DFT results

[PET-OMat-S (machine-learned potential)] orthorhombic Ga2Se3, V_Ga^0, 45-atom supercell, Se-rich conditions: E_f = 1.60 eV
[DFT-LDA] TaSnSSe3 (No. 156), Sn_S^0, relative to the pure elements, supercell of 24 atoms (remark: doubtful: it includes the strain energy of another functional's geometry): E_f = 2.24 eV
[DFT (r2SCAN)] InGaAl2N4 (No. 121), V_In^0, relative to the pure elements, supercell of 40 atoms: E_f = 5.94 eV
[DFT (r2SCAN)] YMn2Ge2 (No. 139), V_Ge^0, relative to the pure elements, supercell of 25 atoms: E_f = 2.36 eV
[DFT (r2SCAN)] Cd3Zn3S4Te2 (Cm), neutral Cd-on-Te antisite (next to 1 Cd and 3 Zn), 36-atom cell, from the pure elements: E_f = 2.27 eV
[PET-OMAD-S (machine-learned potential)] RuPdGaAl (No. 47), Ru_Al^0, relative to the pure elements, supercell of 32 atoms: E_f = 3.15 eV
[DFT (r2SCAN)] Ba2MgZn3Al4 (P-4m2), neutral Zn vacancy (5-fold site), 30-atom cell, from the pure elements: E_f = 1.37 eV
[MACE-MPA-0 (machine-learned potential)] K2TiRuO6 (Fm-3m), neutral Ti vacancy, 40-atom cell, from the pure elements: E_f = 10.62 eV
[hybrid DFT (HSE06)] Zn6Se5Te (No. 157), V_Zn^0 (site 2 of 3), relative to the pure elements, supercell of 36 atoms (remark: doubtful: it includes the strain energy of another functional's geometry): E_f = 4.27 eV
[hybrid DFT (HSE06)] Sr3PbTe4 (No. 123), Sr_Pb^0, relative to the pure elements, supercell of 32 atoms (remark: doubtful: it includes the strain energy of another functional's geometry): E_f = -2.97 eV
[hybrid DFT (HSE06)] ScFeZn4 (No. 216), Zn_Fe^0, relative to the pure elements, supercell of 24 atoms (remark: doubtful: it includes the strain energy of another functional's geometry): E_f = 0.20 eV
[DFT (r2SCAN)] CdHg2ZnTe4 (No. 115), Cd_Zn^0, relative to the pure elements, supercell of 32 atoms: E_f = -0.05 eV
[DFT (r2SCAN)] HfAsO4F (No. 12), V_As^0, relative to the pure elements, supercell of 28 atoms: E_f = 9.73 eV
[SCAN+rVV10] In6GaN7 (No. 44), In_i^0, relative to the pure elements, supercell of 28 atoms (remark: doubtful: it includes the strain energy of another functional's geometry): E_f = 5.67 eV
[DFT-LDA] MgCuSi (P31m), neutral Si vacancy (next to 6 Cu and 3 Mg), 27-atom cell, from the pure elements (remark: doubtful: it includes the strain energy of another functional's geometry): E_f = 0.17 eV
[r²SCAN+rVV10] Ti5Mn4Co (No. 123), V_Ti^0 (site 2 of 3), relative to the pure elements, supercell of 40 atoms (remark: doubtful: it includes the strain energy of another functional's geometry): E_f = 3.49 eV
[DFT (PBEsol)] Pt7PdGe2Si6 (Pm), neutral Pt vacancy (site 3 of 7), 32-atom cell, from the pure elements: E_f = 1.41 eV
[MACE-MPA-0 (machine-learned potential)] Na2ZrF6 (P-31m), neutral Na vacancy, 27-atom cell, from the pure elements: E_f = 5.11 eV
[DFT (PBEsol)] CdHg2Zn3Se6 (No. 25), V_Se^0 (site 4 of 6), relative to the pure elements, supercell of 24 atoms: E_f = 2.66 eV
[TM] BaNi2Si (No. 194), V_Si^0, relative to the pure elements, supercell of 32 atoms (remark: doubtful: it includes the strain energy of another functional's geometry): E_f = 3.84 eV
[DFT (PBEsol)] Ta4CN (C2/m), neutral H interstitial, 36-atom cell, from the pure elements: E_f = -0.04 eV
[PET-MAD-S 1.6 (machine-learned potential)] Zr3InC (No. 221), V_In^0, relative to the pure elements, supercell of 40 atoms: E_f = 3.93 eV
[DFT (r2SCAN)] Al7As5Sb2 (No. 8), Cu_i^0, relative to the pure elements, supercell of 28 atoms: E_f = 1.70 eV
[SevenNet-l3i5 (machine-learned potential)] Ta4NbW11 (No. 115), V_W^0 (site 1 of 7), relative to the pure elements, supercell of 32 atoms: E_f = 3.31 eV
[DFT (r2SCAN)] Ca2IrCuN (P4/mmm), neutral Ir vacancy, 30-atom cell, from the pure elements: E_f = 2.41 eV
[DFT (r2SCAN)] Sr2MgZnBi4 (No. 5), V_Mg^0, relative to the pure elements, supercell of 32 atoms: E_f = 1.27 eV
[DFT-LDA] CaLaBi6 (No. 123), V_Bi^0 (next to 8 Bi and 4 La), relative to the pure elements, supercell of 32 atoms (remark: doubtful: it includes the strain energy of another functional's geometry): E_f = 0.91 eV
[DFT (r2SCAN)] Ba2GaSnP (P-1), neutral Ga vacancy, 30-atom cell, from the pure elements: E_f = 1.43 eV
[r²SCAN+D3(BJ)-ATM] Y2Sc3InN6 (No. 5), V_Sc^0 (site 2 of 3), relative to the pure elements, supercell of 36 atoms: E_f = 9.87 eV
[DFT (r2SCAN)] BiAs3 (R-3m), neutral Bi vacancy, 32-atom cell, As-rich (remark: doubtful: it relaxed to a cell whose proportions differ from the given one's by over 8%): E_f = 1.39 eV
[SevenNet-l3i5 (machine-learned potential)] SrMg4AgZn2 (No. 166), Zn_i^0, relative to the pure elements, supercell of 32 atoms: E_f = -0.47 eV
[DFT (PBEsol)] Co6BGe2 (No. 189), B_Ge^0, relative to the pure elements, supercell of 27 atoms: E_f = 0.52 eV